Computed values

Q: What does r2SCAN+rVV10 give for the band of the skeletal bend at CH bonded to two C and Mg (the lower in wavenumber of 2 such; 2 modes per cell) at the reacting site after the step O-SiMe3* + MgCp2 → O-Mg(C5H5)* + Si(C5H5)Me3 (earlier: SiMe3(NMe2) binds at O-H and loses NMe2 as HNMe2) on α-cristobalite SiO2(101) with 4.9 single silanols per nm² (1.6 nm² cell) (remark: such values missed their lab check in r2SCAN+rVV10; the product may have lower forms)?
A: The intensity-weighted band center in the harmonic approximation is 648 1/cm and the ω_harm (D in place of H) is 559 1/cm.